1. Mg₇SiN₆(010) surface [Ibam, orthorhombic]: DFT (r2SCAN) γ_surf 1.66 J m⁻²
2. ZnBeSe2 [P-4m2]: hybrid DFT (HSE06) formation energy per atom -0.87 eV per atom
3. FeCa₆N₅(011) surface [Pbcm, orthorhombic]: DFT (r2SCAN) γ_surf 1.03 J m⁻²
4. K2Na2Sn2Sb2IBr [R3m], temperature: 600, bands: hse06, carriers: electrons, doping: 19: AMSET without the carriers' screening of phonons (r2SCAN's bands fitted to HSE06's, with spin-orbit coupling) 1/τ_POP (electrons, pure crystal, 600 K) 135.7 per ps, S (AMSET, n_e = 10¹⁹ cm⁻³, T = 600 K) -438 μV/K